## HfNbC2 in R-3m, (11-20) facet, d_slab = 4.8 Å
DFT-PBE results
surface energy: 3.43 J/m²